Computed values

r2SCAN+rVV10 predicts that a cubic HfN(100)/α-Ta(100) stack has a work of separation of 5.11 J/m², a shortest distance across of 2.14 Å and a contact potential of -1.73 eV. r2SCAN+rVV10 predicts that GeS on MoO3 (remark: unreliable, as it has next to no gap) has a binding energy of 14.75 meV/Å². r2SCAN+rVV10 with HSE06 band edges predicts that a vertical SiH/MoS2 heterostructure of monolayers (remark: this method failed a lab check: barrier for holes) has a hole barrier from the lower sheet into the upper of -0.702 eV. r2SCAN+rVV10 predicts that a tetragonal SrNb4O6(001)/half-Heusler HoNiSb(100) stack has a shortest distance across of 1.87 Å and an interface dipole of -0.71 eV.